First-principles data

formula; theory; result
Si hopping along Si⁰-Si³⁺-O at a Si(001)/SiO2 interface, model B (entry 4: Si-Si 2.36 Å, Si-O-Si 134°); PET-MAD (a learned potential); "formation energy referenced to the atom in crystalline Si 3.95 eV; diffusion barrier 0.616 eV"
Ge hopping along Si³⁺-O-Ge(for Si⁴⁺) at a Si(110)/SiO2 interface, model A (across 1: Si-O-Si 125°) at -0.1% strain; PET-MAD (a learned potential); "formation energy referenced to the atom in crystalline Si 3.79 eV; energy change ΔE of the diffusion jump -1.00 eV"
phosphorus diffusion via the O–Si⁴⁺–O path around site 17 (∠Si–O–Si = 136° and 135°) in Si(110)/SiO2 interface model C; PET-MAD (a learned potential); "formation energy referenced to the atom in crystalline Si 5.32 eV; energy change ΔE of the diffusion jump -2.23 eV"
Sb hopping along Si²⁺-Si³⁺-O at a Si(001)/SiO2 interface, model B (entry 6: Si-Si 2.32 Å, Si-O-Si 137°); hybrid DFT (HSE06); "formation energy referenced to the atom in crystalline Si 4.27 eV; energy change ΔE of the diffusion jump -0.655 eV; diffusion barrier 0 eV"